Calculated properties

D022 VPd3, -1% biaxial strain in the (001) plane
functional: HSE
remark: doubtful: the run may have ended in a false, metastable or unconverged electronic or spin state
density of states within about 0.2 eV of the Fermi level: 0.314 states/eV per atom
spin polarisation near the Fermi level: 13.28 %
largest spin moment on one atom: 1.339 μB
mean in-plane stress, positive in tension: -2.434 GPa

WV3N4 [Cmm2, orthorhombic]
functional: HSE12+SOC
density of states within about 0.2 eV of the Fermi level: 0.157 states/eV per atom